DFT results

Task: estimate the harmonic transition-state theory on r2SCAN+rVV10//rev-vdW-DF2 result for the reaction NH2* → NH* + H* on Ru(0001) precovered with 5.9 NH per nm² (1.02 nm² cell) (remark: the same calculation in rev-vdW-DF2 missed its lab check on clean surfaces' barriers; counts from the reactant's rearranged layer).
Answer: log₁₀(k_−1/s⁻¹), reverse step, per site with θ = 1 for each reacting adsorbate, T = 300 °C 2.3

Task: estimate the harmonic transition-state theory on RPBE//rev-vdW-DF2 result for the splitting of surface-bound AlH(CH₃)₂ into surface-bound Al(CH₃)₂ and H on the Al/Ni-terminated (110) face of NiAl already carrying 12.8 adsorbed aluminum atoms per square nanometer (simulation cell of 0.94 nm² in the surface plane) (remark: an adsorbed state may be short-lived; the surface itself rearranges).
Answer: log₁₀(k_−1/s⁻¹), reverse step, per site with θ = 1 for each reacting adsorbate, T = 300 °C 13.1

Q: What does harmonic transition-state theory on rev-vdW-DF2 give for the reaction HI* + O* → OH* + I* on Al-terminated θ-CuAl2(001) (remark: this method missed its lab check on barriers; a lower minimum than the products' lies just after the saddle)?
A: The log₁₀(k_−1/s⁻¹), reverse step, per site with θ = 1 for each reacting adsorbate, T = 300 °C is 5.8.

Task: estimate the harmonic transition-state theory on optB88-vdW//rev-vdW-DF2 result for the reaction Mo(CH3C(CH2)(CH3)N)((CH3)3CN)Cl2* → Mo((CH3)3CN)Cl2* + CH3C(CH2)(CH3)N* on Mo(110) (remark: the same calculation in rev-vdW-DF2 missed its lab check on barriers; a bond is so stretched that an adsorbate may be little more than its pieces; the barrier may be far too high, as the path may not begin at the reactant's lowest pose; further bonds break past the saddle).
Answer: log₁₀(k_−1/s⁻¹), reverse step, per site with θ = 1 for each reacting adsorbate, T = 300 °C 6.6

Q: What does harmonic transition-state theory on optB88-vdW//rev-vdW-DF2 give for adsorbed MoO₂Br₂ + adsorbed H → adsorbed MoO₂Br + adsorbed HBr on Si-terminated tetragonal MoSi₂(112) (remark: the same calculation in rev-vdW-DF2 missed its lab check on barriers; the surface itself rearranges)?
A: The log₁₀(k_−1/s⁻¹), reverse step, per site with θ = 1 for each reacting adsorbate, T = 300 °C is 8.6.

Q: What does harmonic transition-state theory on RPBE//rev-vdW-DF2 give for the reaction TiI4* → TiI3* + I* on Si-terminated C49-TiSi2(021) (axes a < c < b) (remark: the saddle has no imaginary mode on a rigid slab; the surface itself rearranges; it probably has a faster way to split)?
A: The log₁₀(k_−1/s⁻¹), reverse step, per site with θ = 1 for each reacting adsorbate, T = 300 °C is 6.8 and the log10 of the probability of reaction per surface impingement from the gas at 300 °C is -4.9.

Q: What does harmonic transition-state theory on r2SCAN+rVV10//rev-vdW-DF2 give for H transfer from adsorbed SiHI₂ to the Ni/Si-terminated NiSi(010) surface (unit cell with b < a < c) to give SiI₂* and H* (remark: the same calculation in rev-vdW-DF2 missed its lab check on barriers; the barrier may be far too high, as the path may not begin at the reactant's lowest pose)?
A: The log₁₀(k_−1/s⁻¹), reverse step, per site with θ = 1 for each reacting adsorbate, T = 300 °C is 2.5.

Q: What does harmonic transition-state theory on RPBE//rev-vdW-DF2 give for the I2(a) → 2 I(a) step on a TaSi₂(101̄2) slab with Si termination (remark: the surface itself rearranges; the saddle is mainly another motion than the bond's breaking)?
A: The log₁₀(k_−1/s⁻¹), reverse step, per site with θ = 1 for each reacting adsorbate, T = 300 °C is -3.9.

Task: estimate the harmonic transition-state theory on r2SCAN+rVV10//rev-vdW-DF2 result for the reaction Ta(NH2)Br4* + H* → Ta(NH2)Br3* + HBr* on N-terminated ε-TaN(10-11) (remark: the same calculation in rev-vdW-DF2 missed its lab check on barriers; a reactant or product has no intact minimum).
Answer: log₁₀(k_−1/s⁻¹), reverse step, per site with θ = 1 for each reacting adsorbate, T = 300 °C -4.5

Q: What does harmonic transition-state theory on optB88-vdW//rev-vdW-DF2 give for SiCl₃I(ads) → SiCl₂I(ads) + Cl(ads) on Ni-terminated δ-Ni₂Si(100) (axes b < a < c) (remark: the same calculation in rev-vdW-DF2 missed its lab check on barriers; a bond is so stretched that an adsorbate may be little more than its pieces; the saddle is mainly another motion than the bond's breaking)?
A: The log₁₀(k_−1/s⁻¹), reverse step, per site with θ = 1 for each reacting adsorbate, T = 300 °C is -2.7.

Task: estimate the harmonic transition-state theory on optB88-vdW//rev-vdW-DF2 result for the reaction SiClI2* → SiI2* + Cl* on Si-terminated NbSi2(10-12) (remark: the same calculation in rev-vdW-DF2 missed its lab check on barriers; the surface itself rearranges).
Answer: log₁₀(k_−1/s⁻¹), reverse step, per site with θ = 1 for each reacting adsorbate, T = 300 °C 7.1

Q: What does harmonic transition-state theory on optB88-vdW//rev-vdW-DF2 give for the reaction Mo(NH2)I4* → Mo(NH)I4* + H* on Mo/N-terminated β-Mo2N(001) (remark: the same calculation in rev-vdW-DF2 missed its lab check on barriers; a pose with a barely broken bond is lower; close to its periodic image, so may depend on the cell's size)?
A: The log₁₀(k_−1/s⁻¹), reverse step, per site with θ = 1 for each reacting adsorbate, T = 300 °C is 3.6.

Q: What does harmonic transition-state theory on RPBE//rev-vdW-DF2 give for the reaction Al(CH3CH(CH2)CH3)2* + Ti(CH3)Cl3* → Al(CH3CH(CH2)CH3)2Cl* + Ti(CH3)Cl2* on Al-terminated γ-TiAl(110) (remark: may include the slab's own magnetism; only an estimate, as no saddle converged)?
A: The log₁₀(k_−1/s⁻¹), reverse step, per site with θ = 1 for each reacting adsorbate, T = 300 °C is 10.1.

Q: What does harmonic transition-state theory on r2SCAN+rVV10//rev-vdW-DF2 give for NH(a) → H(a) + N(a) on the Rh(111) surface predosed with fluorine to a coverage of 13.9 atoms/nm² (simulation cell of 1.01 nm² in the surface plane) (remark: the same calculation in rev-vdW-DF2 missed its lab check on clean surfaces' barriers; an adsorbed atom has sunk below the surface; the slab's lower magnetic state isn't used)?
A: The log₁₀(k_−1/s⁻¹), reverse step, per site with θ = 1 for each reacting adsorbate, T = 300 °C is 6.1.

Task: estimate the harmonic transition-state theory on rev-vdW-DF2 result for the reaction of Al(CH₃CH(CH₂)CH₃)3Cl* with TaCl₄* to form Al(CH₃CH(CH₂)CH₃)2Cl* and Ta(CH₃CH(CH₂)CH₃)Cl₄* on aluminum-terminated Al₃Ta(110) (remark: this method missed its lab check on barriers; a pose with a barely broken bond is lower; the surface itself rearranges).
Answer: log₁₀(k_−1/s⁻¹), reverse step, per site with θ = 1 for each reacting adsorbate, T = 300 °C -2.1

Q: What does harmonic transition-state theory on r2SCAN+rVV10//rev-vdW-DF2 give for the reaction RhCl(PF3)2* + Si* → Rh(PF3)2* + SiCl* on Si-terminated MnP-type RhSi(011) (axes b < a < c) (remark: the same calculation in rev-vdW-DF2 missed its lab check on barriers)?
A: The log₁₀(k_−1/s⁻¹), reverse step, per site with θ = 1 for each reacting adsorbate, T = 300 °C is 6.6.

Task: estimate the harmonic transition-state theory on r2SCAN+rVV10//rev-vdW-DF2 result for dissociation of adsorbed Al(CH₃)₂ClI into Al(CH₃)₂Cl* and I* on Al-terminated Al₃Ti(110) (remark: the same calculation in rev-vdW-DF2 missed its lab check on barriers; an adsorbate has partly split).
Answer: log₁₀(k_−1/s⁻¹), reverse step, per site with θ = 1 for each reacting adsorbate, T = 300 °C 7.4

Task: estimate the harmonic transition-state theory on optB88-vdW//rev-vdW-DF2 result for CH₃CH(CH₂)CH₃ transfer from Al(CH₃CH(CH₂)CH₃)3Cl* to the Al/Rh-terminated RhAl(110) surface to give Al(CH₃CH(CH₂)CH₃)2Cl* and CH₃CH(CH₂)CH₃* (remark: the same calculation in rev-vdW-DF2 missed its lab check on barriers; an adsorbate has partly split).
Answer: log₁₀(k_−1/s⁻¹), reverse step, per site with θ = 1 for each reacting adsorbate, T = 300 °C 1.6

Task: estimate the harmonic transition-state theory on r2SCAN+rVV10//rev-vdW-DF2 result for AlHI(ads) → AlI(ads) + H(ads) on CoAl(110) with mixed Al/Co termination (remark: the same calculation in rev-vdW-DF2 missed its lab check on barriers; the slab's lower magnetic state isn't used).
Answer: log₁₀(k_−1/s⁻¹), reverse step, per site with θ = 1 for each reacting adsorbate, T = 300 °C 11.9